DFT results

Within HISS, the Cd₄ZnSSe₄(112̄0) surface (R3m) (4.2 Å thick layer) is found to have an ionisation energy of 6.69 eV.